Relaxed structures from a DFT study of Sn on Zn's site at the perfect basal screw dislocation in ZnO (P63mc)

They can include metastable forms and reference structures, such as a clean host or a free molecule. Learned potentials proposed many of the starting structures, and made any amorphous part.

The defect in the dipole's cell (O288SnZn287), relaxed in r2SCAN:
576
Lattice="16.8602 -15.5683 1.6174 16.7856 15.5684 -1.618 0 0 12.941" pbc="T T T"
O 23.58 7.462 -0.678
Zn 10.488 8.09 -0.652
O 12.351 7.475 -0.466
Zn 21.721 8.104 -0.486
O 21.725 10.081 -0.47
Zn 12.368 10.669 -0.475
O 21.716 4.892 -0.388
Zn 12.361 5.497 -0.396
O 17.976 7.48 -0.388
Zn 16.107 8.094 -0.38
O 16.112 10.07 -0.384
Zn 17.98 10.696 -0.38
O 16.109 4.88 -0.304
Zn 17.975 5.506 -0.302
O 17.975 12.671 -0.3
Zn 16.108 13.284 -0.293
O 12.338 2.283 -0.185
Zn 21.682 2.927 -0.221
O 17.96 2.285 -0.137
Zn 16.093 2.909 -0.129
O 16.128 -0.305 0.126
Zn 17.991 0.318 0.113
O 21.736 -0.313 0.171
Zn 12.382 0.322 0.193
Zn 23.547 0.37 0.237
O 3.932 2.288 0.21
Zn 30.128 2.916 0.178
Zn 16.123 -2.277 0.295
O 12.385 -2.9 0.381
Zn 21.726 -2.29 0.388
O 10.537 -0.296 0.413
O 26.311 2.196 0.404
Zn 7.714 2.871 0.461
Zn 23.603 -4.887 0.641
O 23.595 -2.897 0.593
Zn 10.53 -2.259 0.582
O 7.713 4.849 0.589
Zn 26.363 5.511 0.609
O 10.527 -5.49 0.677
O 27.352 -5.489 0.949
Zn 24.511 8.109 0.939
Zn 6.798 -4.849 0.964
O 6.793 -2.872 1.01
Zn 27.368 -2.344 1.019
O 24.539 4.849 1.028
Zn 9.547 5.483 1.008
O 9.543 7.467 0.968
Zn 24.519 2.888 1.143
O 20.78 7.488 1.133
O 13.308 10.061 1.139
Zn 20.784 10.701 1.148
O 29.22 -2.914 1.245
Zn 4.931 -2.268 1.225
O 27.375 -0.317 1.237
O 13.304 4.88 1.222
Zn 20.776 5.517 1.231
O 15.169 7.473 1.237
Zn 13.301 8.082 1.151
Zn 18.912 8.104 1.23
O 18.917 10.079 1.237
Zn 15.177 10.684 1.235
Zn 6.783 0.359 1.29
O 9.486 2.252 1.254
O 18.915 4.886 1.316
Zn 15.171 5.498 1.314
O 15.172 12.661 1.324
Zn 18.911 13.294 1.319
O 4.94 -0.294 1.435
Zn 29.283 0.323 1.416
O 20.757 2.281 1.405
Zn 13.287 2.911 1.434
O 32.966 -0.31 1.492
Zn 1.19 0.319 1.497
O 15.152 2.287 1.488
Zn 18.892 2.915 1.479
O 18.926 -0.31 1.736
Zn 15.188 0.319 1.742
O 15.195 -13.292 1.75
Zn 18.933 -12.655 1.756
O 13.328 -0.303 1.815
Zn 20.777 0.329 1.773
O 29.174 2.267 1.806
Zn 4.876 2.918 1.83
O 18.94 -10.682 1.92
Zn 15.205 -10.063 1.925
O 15.189 -2.898 1.915
Zn 18.923 -2.283 1.916
Zn 27.363 2.984 1.916
O 13.336 -10.693 2.021
Zn 20.806 -10.062 2.003
O 15.193 -8.091 2.002
Zn 18.933 -7.471 2.005
O 18.932 -5.495 2
Zn 15.194 -4.871 2.003
O 20.793 -2.908 2.009
Zn 13.322 -2.273 1.997
O 24.559 -0.324 2.004
Zn 9.549 0.339 2.02
O 20.801 -8.087 2.102
Zn 13.328 -7.463 2.084
O 13.328 -5.492 2.1
Zn 20.8 -4.888 2.083
O 6.708 2.259 2.051
O 9.574 -2.881 2.203
Zn 24.513 -2.357 2.22
O 27.332 4.893 2.229
Zn 6.758 5.477 2.21
O 9.581 -8.092 2.273
Zn 24.548 -7.476 2.296
O 24.551 -5.484 2.274
Zn 9.587 -4.856 2.293
O 7.734 -5.485 2.583
Zn 26.407 -4.879 2.57
Zn 7.744 -2.241 2.634
O 10.505 4.863 2.624
Zn 23.584 5.496 2.641
O 23.581 7.467 2.557
Zn 10.487 8.091 2.585
O 26.391 -2.862 2.66
O 3.991 -2.891 2.839
O 23.544 2.239 2.816
O 21.723 4.887 2.848
Zn 12.36 5.498 2.839
O 12.352 7.476 2.77
O 17.976 7.48 2.847
Zn 21.721 8.107 2.751
O 21.725 10.083 2.766
Zn 12.376 10.655 2.765
Zn 30.17 -2.296 2.864
O 7.792 -0.269 2.866
Sn 26.318 0.309 2.884
Zn 10.483 2.9 2.872
O 16.11 4.879 2.931
Zn 17.975 5.507 2.934
Zn 16.107 8.094 2.855
O 16.112 10.069 2.852
Zn 17.98 10.695 2.856
O 17.975 12.671 2.935
Zn 16.108 13.283 2.946
O 30.164 -0.319 3.049
O 12.337 2.283 3.049
Zn 21.69 2.922 3.016
O 2.13 -0.302 3.112
Zn 3.993 0.337 3.059
Zn 32.04 0.312 3.113
O 17.961 2.285 3.099
Zn 16.093 2.908 3.106
O 17.995 -13.283 3.373
Zn 16.132 -12.66 3.37
O 16.127 -0.304 3.363
O 21.696 -0.326 3.412
Zn 12.381 0.322 3.429
Zn 17.99 0.318 3.355
O 3.931 2.288 3.444
Zn 30.117 2.917 3.43
O 16.134 -10.691 3.544
Zn 18.003 -10.063 3.538
O 17.99 -2.9 3.537
Zn 16.121 -2.276 3.532
O 21.749 -10.678 3.621
Zn 12.415 -10.042 3.638
O 17.996 -8.09 3.624
Zn 16.129 -7.467 3.62
O 16.128 -5.494 3.623
Zn 17.996 -4.875 3.617
O 12.385 -2.901 3.617
Zn 21.713 -2.303 3.634
O 10.537 -0.296 3.648
Zn 23.472 0.367 3.585
O 26.342 2.255 3.581
O 12.389 -8.078 3.707
Zn 21.746 -7.481 3.719
O 21.742 -5.499 3.705
Zn 12.389 -4.873 3.717
Zn 7.713 2.869 3.695
Zn 10.53 -2.26 3.817
O 7.712 4.847 3.823
O 23.608 -8.108 3.913
Zn 10.523 -7.463 3.894
O 10.526 -5.489 3.914
Zn 23.599 -4.885 3.903
O 23.586 -2.895 3.863
Zn 26.375 5.498 3.859
O 27.355 -5.487 4.184
Zn 6.798 -4.847 4.201
O 6.793 -2.87 4.245
Zn 9.548 5.476 4.242
O 9.545 7.458 4.201
Zn 24.516 8.106 4.176
Zn 27.387 -2.384 4.31
O 24.541 4.852 4.264
Zn 24.487 2.904 4.419
O 20.781 7.485 4.367
Zn 13.301 8.079 4.391
O 13.31 10.056 4.382
Zn 20.783 10.702 4.385
O 29.242 -2.929 4.484
Zn 4.93 -2.268 4.46
O 27.4 -0.352 4.483
Zn 6.783 0.357 4.524
O 9.486 2.251 4.488
O 13.304 4.877 4.455
Zn 15.171 5.497 4.549
Zn 20.779 5.514 4.466
O 15.17 7.472 4.472
Zn 18.913 8.102 4.466
O 18.917 10.077 4.472
Zn 15.177 10.681 4.474
O 20.759 2.278 4.64
O 18.916 4.885 4.55
O 15.176 12.657 4.563
Zn 18.911 13.293 4.556
O 4.94 -0.294 4.67
O 32.968 -0.311 4.73
Zn 1.191 0.319 4.733
Zn 29.287 0.319 4.688
O 15.152 2.287 4.724
Zn 13.287 2.909 4.668
Zn 18.895 2.914 4.715
O 15.187 -13.291 4.988
Zn 18.933 -12.654 4.991
O 18.924 -0.309 4.979
Zn 15.188 0.318 4.98
Zn 20.772 0.33 5.037
O 29.159 2.265 5.047
O 13.328 -0.304 5.051
Zn 4.876 2.916 5.065
O 18.94 -10.682 5.156
Zn 15.205 -10.063 5.163
Zn 20.807 -10.061 5.24
O 15.192 -8.092 5.239
Zn 18.934 -7.472 5.242
O 18.931 -5.496 5.237
Zn 15.194 -4.871 5.24
O 15.188 -2.898 5.152
Zn 13.32 -2.274 5.233
Zn 18.919 -2.282 5.157
O 24.673 -0.265 5.15
O 13.334 -10.692 5.256
O 20.802 -8.086 5.339
Zn 13.329 -7.462 5.328
O 13.328 -5.491 5.338
Zn 20.798 -4.886 5.325
O 20.786 -2.907 5.257
Zn 9.549 0.338 5.255
O 6.708 2.257 5.287
Zn 27.33 2.916 5.284
O 9.574 -2.882 5.439
Zn 6.757 5.471 5.446
O 9.584 -8.101 5.51
Zn 24.548 -7.491 5.533
O 24.552 -5.506 5.511
Zn 9.588 -4.856 5.529
Zn 24.563 -2.261 5.455
O 27.326 4.862 5.473
O 7.735 -5.487 5.818
Zn 26.402 -4.896 5.817
O 23.58 7.467 5.792
Zn 10.489 8.076 5.822
O 26.39 -2.904 5.905
Zn 7.744 -2.241 5.87
O 10.505 4.859 5.86
Zn 23.582 5.496 5.884
O 23.528 2.233 6.039
O 12.354 7.467 6.007
Zn 21.721 8.106 5.986
O 21.725 10.082 6.001
Zn 12.364 10.666 6
O 3.992 -2.89 6.075
Zn 30.173 -2.3 6.114
O 7.792 -0.269 6.102
Zn 10.482 2.897 6.107
O 21.722 4.883 6.082
Zn 12.362 5.491 6.075
O 17.977 7.479 6.083
Zn 16.108 8.092 6.091
O 16.113 10.067 6.09
Zn 17.98 10.694 6.092
Zn 26.358 0.319 6.181
O 16.11 4.879 6.167
Zn 17.976 5.505 6.168
O 17.977 12.669 6.172
Zn 16.109 13.283 6.184
O 2.131 -0.302 6.347
O 30.177 -0.327 6.297
Zn 3.994 0.336 6.295
O 12.338 2.281 6.284
O 17.96 2.286 6.333
Zn 16.093 2.908 6.341
Zn 21.691 2.916 6.259
Zn 32.043 0.31 6.356
O 17.995 -13.283 6.608
Zn 16.133 -12.661 6.605
O 16.127 -0.304 6.601
O 21.768 -0.311 6.634
Zn 17.99 0.32 6.597
Zn 12.381 0.321 6.664
O 3.931 2.287 6.68
Zn 30.118 2.907 6.671
O 16.135 -10.691 6.78
Zn 18.003 -10.063 6.774
O 17.988 -2.9 6.777
Zn 16.12 -2.276 6.77
Zn 23.605 0.335 6.764
O 21.748 -10.68 6.856
Zn 12.402 -10.059 6.876
O 12.386 -8.091 6.943
O 17.996 -8.09 6.861
Zn 16.129 -7.469 6.857
O 16.128 -5.495 6.86
O 21.752 -5.496 6.94
Zn 17.995 -4.875 6.854
O 12.384 -2.902 6.853
Zn 21.737 -2.288 6.863
O 10.537 -0.296 6.883
O 26.311 2.235 6.852
Zn 7.713 2.865 6.93
Zn 21.751 -7.477 6.955
Zn 12.388 -4.873 6.954
Zn 10.522 -7.467 7.132
O 10.525 -5.493 7.15
Zn 23.61 -4.865 7.126
O 23.608 -2.879 7.072
Zn 10.529 -2.26 7.053
O 7.712 4.843 7.059
Zn 26.37 5.487 7.098
O 23.608 -8.116 7.151
O 27.357 -5.511 7.421
Zn 6.798 -4.849 7.437
O 9.542 7.452 7.439
Zn 24.517 8.103 7.413
O 6.793 -2.872 7.481
Zn 27.369 -2.3 7.529
O 24.536 4.84 7.497
Zn 9.547 5.471 7.479
Zn 24.525 2.87 7.631
O 20.781 7.484 7.602
Zn 13.3 8.082 7.624
O 13.307 10.057 7.614
Zn 20.784 10.701 7.62
O 29.222 -2.926 7.719
Zn 4.931 -2.269 7.696
O 27.39 -0.33 7.709
O 9.487 2.25 7.725
O 13.305 4.875 7.693
Zn 20.778 5.512 7.7
O 15.169 7.472 7.708
Zn 18.913 8.102 7.701
O 18.918 10.077 7.708
Zn 15.173 10.682 7.707
Zn 6.783 0.356 7.761
O 18.915 4.884 7.785
Zn 15.171 5.497 7.785
O 15.168 12.658 7.796
Zn 18.913 13.293 7.791
O 4.941 -0.295 7.905
Zn 29.233 0.31 7.914
O 20.755 2.275 7.875
Zn 13.286 2.907 7.904
O 32.975 -0.313 7.969
Zn 1.195 0.32 7.969
O 15.152 2.286 7.958
Zn 18.895 2.913 7.951
O 15.19 -13.291 8.223
Zn 18.933 -12.654 8.226
O 18.949 -0.307 8.207
Zn 15.187 0.319 8.216
Zn 20.811 0.324 8.249
O 13.327 -0.304 8.287
O 29.159 2.268 8.284
Zn 4.877 2.916 8.3
O 18.941 -10.682 8.391
Zn 15.201 -10.066 8.398
O 15.186 -2.9 8.388
Zn 18.931 -2.28 8.388
O 24.636 -0.284 8.417
O 13.333 -10.698 8.492
Zn 20.807 -10.06 8.474
O 15.191 -8.094 8.474
Zn 18.936 -7.47 8.476
O 18.938 -5.494 8.471
Zn 15.191 -4.873 8.476
O 20.799 -2.901 8.482
Zn 13.319 -2.274 8.47
Zn 9.549 0.338 8.491
O 6.709 2.256 8.524
Zn 27.307 2.891 8.485
O 20.804 -8.086 8.572
Zn 13.326 -7.47 8.563
O 13.326 -5.498 8.573
Zn 20.805 -4.88 8.556
O 9.583 -8.109 8.747
O 24.554 -5.503 8.739
O 9.575 -2.884 8.674
Zn 24.565 -2.263 8.685
O 27.324 4.849 8.711
Zn 6.758 5.473 8.68
Zn 24.549 -7.486 8.765
Zn 9.588 -4.858 8.765
Zn 26.408 -4.887 9.039
O 23.58 7.46 9.027
O 7.735 -5.49 9.054
O 26.392 -2.905 9.13
Zn 7.745 -2.242 9.106
O 10.505 4.859 9.097
Zn 23.583 5.484 9.112
Zn 10.489 8.078 9.053
O 12.354 7.468 9.241
Zn 21.723 8.103 9.22
O 21.726 10.08 9.237
Zn 12.362 10.669 9.229
O 3.993 -2.891 9.311
Zn 30.163 -2.295 9.338
O 7.792 -0.27 9.338
Zn 26.381 0.315 9.32
O 23.53 2.245 9.265
Zn 10.482 2.897 9.344
O 21.719 4.884 9.318
Zn 12.362 5.492 9.31
O 17.976 7.479 9.318
Zn 16.107 8.093 9.325
O 16.112 10.069 9.323
Zn 17.979 10.695 9.326
O 16.109 4.88 9.402
Zn 17.975 5.506 9.402
O 17.975 12.67 9.406
Zn 16.107 13.283 9.413
O 30.173 -0.323 9.521
Zn 3.996 0.337 9.531
O 12.338 2.282 9.521
Zn 21.694 2.915 9.489
O 2.135 -0.302 9.584
Zn 32.034 0.311 9.585
O 17.958 2.284 9.567
Zn 16.093 2.908 9.576
O 17.996 -13.283 9.843
Zn 16.133 -12.661 9.841
O 16.133 -0.305 9.832
Zn 17.998 0.317 9.82
O 21.762 -0.309 9.875
Zn 12.38 0.322 9.9
O 3.933 2.288 9.916
Zn 30.113 2.906 9.899
O 16.135 -10.691 10.015
Zn 18.002 -10.063 10.008
O 17.992 -2.9 10.005
Zn 16.123 -2.277 10.002
Zn 23.6 0.344 9.983
O 21.749 -10.68 10.09
Zn 12.394 -10.071 10.111
O 17.997 -8.089 10.094
Zn 16.129 -7.47 10.091
O 16.13 -5.496 10.094
Zn 17.997 -4.874 10.086
O 12.384 -2.904 10.089
Zn 21.74 -2.285 10.096
O 10.537 -0.296 10.119
O 26.31 2.22 10.096
O 12.384 -8.099 10.178
Zn 21.751 -7.477 10.188
O 21.752 -5.497 10.173
Zn 12.387 -4.875 10.189
Zn 7.713 2.869 10.167
O 23.607 -2.885 10.306
Zn 10.529 -2.26 10.288
O 7.713 4.848 10.295
Zn 26.372 5.482 10.328
O 23.609 -8.115 10.384
Zn 10.522 -7.472 10.366
O 10.525 -5.497 10.385
Zn 23.611 -4.868 10.353
Zn 24.517 8.099 10.646
O 27.355 -5.508 10.651
Zn 6.799 -4.851 10.672
O 6.793 -2.873 10.717
Zn 27.363 -2.296 10.741
O 24.536 4.844 10.733
Zn 9.548 5.476 10.714
O 9.545 7.458 10.675
Zn 24.529 2.874 10.847
O 20.78 7.486 10.837
O 13.305 10.062 10.846
Zn 4.932 -2.269 10.931
O 27.382 -0.327 10.922
O 13.304 4.877 10.929
Zn 20.775 5.514 10.932
O 15.167 7.474 10.943
Zn 13.299 8.084 10.857
Zn 18.912 8.103 10.936
O 18.917 10.078 10.942
Zn 15.174 10.683 10.94
Zn 20.784 10.7 10.854
O 29.216 -2.923 10.95
Zn 6.784 0.358 10.996
O 9.487 2.252 10.961
O 18.913 4.885 11.021
Zn 15.171 5.499 11.02
O 15.169 12.659 11.03
Zn 18.912 13.294 11.025
O 4.941 -0.295 11.142
Zn 29.228 0.311 11.129
O 20.753 2.279 11.108
Zn 13.287 2.909 11.14
O 32.973 -0.313 11.198
Zn 1.193 0.319 11.202
O 15.152 2.287 11.194
Zn 18.891 2.914 11.183
O 18.938 -0.308 11.441
Zn 15.189 0.318 11.446
O 15.189 -13.289 11.458
Zn 18.935 -12.654 11.461
O 13.328 -0.303 11.52
Zn 20.794 0.327 11.475
O 29.161 2.266 11.52
Zn 4.877 2.918 11.536
O 18.941 -10.682 11.626
Zn 15.199 -10.067 11.632
O 15.188 -2.9 11.621
Zn 18.928 -2.281 11.621
O 13.332 -10.698 11.729
Zn 20.808 -10.061 11.708
O 15.191 -8.094 11.708
Zn 18.936 -7.47 11.71
O 18.936 -5.495 11.704
Zn 15.192 -4.874 11.709
O 20.797 -2.903 11.712
Zn 13.322 -2.273 11.703
O 24.614 -0.285 11.67
Zn 9.549 0.34 11.727
Zn 27.31 2.893 11.698
O 20.803 -8.087 11.806
Zn 13.325 -7.472 11.795
O 13.327 -5.499 11.807
Zn 20.803 -4.882 11.787
O 6.709 2.258 11.759
O 9.574 -2.883 11.909
Zn 24.557 -2.265 11.915
Zn 6.759 5.478 11.917
O 9.584 -8.112 11.982
Zn 24.55 -7.489 11.998
O 24.554 -5.505 11.971
Zn 9.586 -4.857 11.998
O 27.322 4.844 11.95
O 7.735 -5.492 12.289
Zn 26.405 -4.887 12.265
Zn 7.745 -2.241 12.341
O 10.505 4.863 12.333
Zn 23.581 5.487 12.343
O 26.389 -2.898 12.358
O 3.992 -2.892 12.545
Zn 26.365 0.345 12.47
O 23.527 2.264 12.501
Zn 30.165 -2.299 12.562
O 7.792 -0.269 12.573
Zn 10.483 2.901 12.58
O 30.167 -0.324 12.745
O 2.132 -0.302 12.819
Zn 3.994 0.338 12.766
Zn 32.038 0.31 12.812
O 17.998 -13.284 13.077
Zn 16.136 -12.66 13.072
O 16.136 -10.691 13.249
Zn 18.003 -10.063 13.243
O 17.992 -2.9 13.239
O 21.75 -10.677 13.326
Zn 12.393 -10.067 13.345
O 17.997 -8.089 13.329
Zn 16.13 -7.468 13.324
O 16.129 -5.495 13.328
Zn 17.997 -4.875 13.32
O 12.383 -8.097 13.413
Zn 21.747 -7.482 13.423
O 21.744 -5.501 13.407
Zn 12.389 -4.871 13.421
O 23.61 -8.107 13.622
Zn 10.524 -7.463 13.596
